First-principles data

compound & system & theory & effective coordination number (ECN) of W & mean bond length of tungsten atoms [Å] & effective coordination number (ECN) of O & mean bond length of oxygen atoms [Å] \\
\hline
monoclinic (P21/c) Hf0.5Zr0.5O2 with Ba on 6.25% of the cation sites and W on 6.25% of the cation sites & stress-free, one quasi-random Hf14Zr14Ba2W2O64 cell & r2SCAN+rVV10 & 5.5 & 1.910 & 3.0 & 2.099 \\